Computed values

Within PBEsol, HfZrN2 (space group P4/mmm) is found to have a volume of 12 Å³/atom.
Within r²SCAN+rVV10, orthorhombic V6Si5(010)/rhombohedral RhF3(10-14) is found to have a shortest distance across of 1.76 Å and an interface dipole of -4.56 eV.
Within r²SCAN+rVV10, P4/mbm Mo3B2(110) on F-43m CdSe(110), fit 2 (remark: this method failed a lab check: work of separation) is found to have a work of separation of 2.28 J/m².
Ag2Cr2O7 (space group P-1) was studied in HSE06, where its theoretical least direct gap equals 2.40 eV.
Within r²SCAN+rVV10, cubic Ar(111)/cubic BP(110) is found to have a work of separation of 0.146 J/m², a shortest distance across of 3.71 Å and an interface dipole of -0.143 eV.
tetragonal SnO(001)/orthorhombic K2Se3(010) was studied in r²SCAN+rVV10, where its work of separation equals 0.360 J/m², its shortest distance across equals 2.61 Å and its interface dipole equals 0.181 eV.
Within r²SCAN+rVV10, Pm-3m ScAl3(100) on Pm-3m Ca3PN(100), fit 2 is found to have a shortest distance across of 1.93 Å and an interface dipole of 2.25 eV.
Within r²SCAN+rVV10, orthorhombic ScAlN2(100) [wurtzite (11-20)]/orthorhombic ZnSiN2(120) is found to have a work of separation of 2.13 J/m², a shortest distance across of 1.72 Å and an interface dipole of -1.23 eV.
Ti8ON3 (space group C2/m) was studied in r2SCAN, where its bulk modulus equals 191 GPa.
La8Co (space group Fm-3m) was studied in r2SCAN, where its work of adhesion to Mg(0001) by r2SCAN equals 1.27 J/m².
Fm-3m Co2FeGa(110) on Cmc21 HfGeTe4(010) was studied in r²SCAN+rVV10, where its shortest distance across equals 2.49 Å and its interface dipole equals -0.0345 eV.
Within r²SCAN+rVV10, monoclinic Cu6Sn5(110)/cubic CaS(100) (remark: this method failed a lab check: work of separation) is found to have a work of separation of 0.688 J/m².
Within r²SCAN+rVV10, Fm-3m PbTe(111) on Pnnm RuP2(010) is found to have a work of separation of 0.544 J/m², a shortest distance across of 2.83 Å and an interface dipole of -1.16 eV.
TiAl-ended Ti3AlC(001) (antiperovskite structure) covered by Ce(001) was studied in r²SCAN+rVV10, where its work of separation equals 2.34 J/m², its work of adhesion (at most twice the metal's surface energy) equals 2.34 J/m², its contact angle equals 53.3 degrees and its spacing equals 2.46 Å.
cubic InSb(110)/monoclinic La2SiO5(010) was studied in r²SCAN+rVV10, where its work of separation equals 0.730 J/m², its shortest distance across equals 2.18 Å and its interface dipole equals 1.41 eV.
Within r²SCAN+rVV10, Im-3m W(110) on I4/mcm CuAl2(110) is found to have a work of separation of 4.31 J/m², a shortest distance across of 2.61 Å and a contact potential of 0.320 eV.
P63/mmc Ti(0001) on I-42d CuGaS2(110), fit 2 was studied in r²SCAN+rVV10 with HSE06 band edges (remark: this method failed a lab check: a barrier's change between two metals on one substrate), where its electron barrier equals 0.635 eV and its hole barrier equals 1.55 eV.
cubic Cu3TaTe4(110) on a rhombohedral Ca2PI(10-14) substrate was studied in r²SCAN+rVV10 with HSE06 band edges, where its valence offset (film less substrate) equals 0.424 eV and its conduction offset (film less substrate) equals -0.268 eV.
Within r²SCAN+rVV10 with HSE06 band edges, a TiSi2(010) [Cmcm]/trigonal Ge2As2Te5(0001) stack, coincidence cell 2 (remark: this method failed a lab check: a barrier's change between two metals on one substrate) is found to have an electron barrier of -0.0421 eV and a hole barrier of 0.494 eV.
Within r²SCAN+rVV10 with HSE06 band edges, cubic AlAs(110) on an orthorhombic SrHfO3(001) substrate is found to have a valence offset (film less substrate) of 3.42 eV and a conduction offset (film less substrate) of -0.341 eV.
Within r²SCAN+rVV10 with HSE06 band edges, a Bi2Se3/phosphorene heterobilayer (remark: unreliable, as it has next to no gap; this method failed a lab check: barrier for holes) is found to have a hole barrier from the lower sheet into the upper of 0.887 eV.
I4/mmm Ba2ZnN2(001) on Fd-3m Si(100) was studied in r²SCAN+rVV10 with HSE06 band edges, where its valence offset (film less substrate) equals 0.312 eV and its conduction offset (film less substrate) equals 0.380 eV.
trigonal HfS2(0001) on a monoclinic V2O5(001) substrate was studied in r²SCAN+rVV10 with HSE06 band edges, where its valence offset (film less substrate) equals 2.26 eV and its conduction offset (film less substrate) equals 1.27 eV.
Within r2SCAN, barium bismuth tantalate (space group I4/mmm) is found to have a density of 9.18 g/cm³, an energy above competing phases of 17 meV/atom and a cohesive energy of 5.99 eV/atom.
Within HSE06+SOC, a MgSSe (Se fraction 0.6875)/Cd0.875Mg0.125S0.3125Se0.6875 heterostructure on InP(001) is found to have an electron barrier from the first layer into the second of -1.22 eV, a hole barrier from the first layer into the second of -0.694 eV, a theoretical first layer's gap of 3.65 eV and a theoretical second layer's gap of 1.74 eV.
orthorhombic SrIn2O4(001)/cubic GaP(110) was studied in r²SCAN+rVV10, where its work of separation equals 1.02 J/m², its shortest distance across equals 1.67 Å and its interface dipole equals -0.789 eV.
rhombohedral LiPb(10-11)/monoclinic Pd7Se2(001) was studied in r²SCAN+rVV10, where its work of separation equals 2.17 J/m², its shortest distance across equals 2.71 Å and its contact potential equals -0.888 eV.
Within r²SCAN+rVV10, Im-3m Ta(110) on P21/c ZnAs2(100) is found to have a shortest distance across of 2.54 Å and an interface dipole of 0.795 eV.
zirconium in copper was studied in r2SCAN, where its slope of the stacking-fault energy equals -1.70 mJ/m² per at.%, its stacking-fault energy of the pure metal equals 51.1 mJ/m² and its volume added per dissolved atom equals 11.8 Å³.
HfNBr on WSi2N4 was studied in r²SCAN+rVV10 with HSE06 band edges, where its electron barrier from the lower sheet into the upper equals -1.09 eV.
Within r²SCAN+rVV10, cubic Pd(100)/tetragonal LaSF(101), coincidence cell 3 is found to have a shortest distance across of 2.36 Å and an interface dipole of 0.513 eV.
a PtSe2/SnSe2 heterobilayer was studied in HSE06 with r²SCAN's spin-orbit shift, where its theoretical lower sheet's gap equals 1.45 eV and its theoretical upper sheet's gap equals 1.74 eV.